Computed values

Q: What does r2SCAN give for Ag₂HgSiTe₄ (space group I-42m, No. 121)?
A: The energy of formation is -0.14 eV/atom.

Task: estimate the r²SCAN+rVV10 result for AgCdAlTe₃ (space group Cm, No. 8).
Answer: energy of formation -0.42 eV/atom

Q: What does PBEsol give for ordered K₀.₅Rb₀.₅O (space group Imm2, No. 44)?
A: The energy of formation is -1.10 eV/atom.

Task: estimate the HSE06 result for FePt₅ (space group Cmmm, No. 65).
Answer: energy of formation -0.36 eV/atom

Q: What does optB88-vdW give for Na₂LaBiSeS₃ (space group Pm, No. 6)?
A: The energy of formation is -1.49 eV/atom.

Task: estimate the PET-MAD-S 1.6 (machine-learned potential) result for CsK₂Bi (space group Immm, No. 71).
Answer: energy of formation -0.54 eV/atom

Q: What does SevenNet-l3i5 (machine-learned potential) give for BaZnO₂ (space group R-3m, No. 166)?
A: The energy of formation is -1.94 eV/atom.

Q: What does PET-MAD-S 1.6 (machine-learned potential) give for Pd₃Cu (space group P6₃/mmc, No. 194)?
A: The energy of formation is -0.06 eV/atom.

Task: estimate the r²SCAN+rVV10 result for Ti₈Mo₂NiPd (space group I4/mmm, No. 139).
Answer: energy of formation -0.18 eV/atom

Q: What does LDA+SOC give for RaSrBr4 (space group R-3m) (remark: doubtful: it includes the strain energy of another functional's geometry)?
A: The energy of formation is -2.43 eV/atom.

Task: estimate the r2SCAN result for BeTe (space group F-43m).
Answer: energy of formation -0.47 eV/atom

Q: What does MS2 give for Cu₂CdGeSe₂Te₂ (space group Fmm2, No. 42) (remark: doubtful: it includes the strain energy of another functional's geometry)?
A: The energy of formation is -0.20 eV/atom.